Computed values

Q: What does detailed balance with unit sticking on optB88-vdW//rev-vdW-DF2 give for Co(tmeda)Cl2 adsorbed on Co/Si-terminated CoSi2(110) (tmeda: tetramethylethylenediamine) (remark: the same calculation in rev-vdW-DF2 missed its lab check on binding energies; some starts fell apart, so it may be short-lived)?
A: The log10 of the desorption rate constant in s⁻¹ (200 °C) is -5.0, the log10 of the desorption rate constant in s⁻¹ (300 °C) is -0.6 and the log10 of the desorption rate constant in s⁻¹ (400 °C) is 2.4.

Task: estimate the detailed balance with unit sticking on rev-vdW-DF2 result for Co(acac)3 adsorbed on the Co(0001) surface (acac: acetylacetonate) (remark: this method missed its lab check on binding energies).
Answer: log10 of the desorption rate constant in s⁻¹ (200 °C) -7.3, log10 of the desorption rate constant in s⁻¹ (300 °C) -2.3 and log10 of the desorption rate constant in s⁻¹ (400 °C) 1.2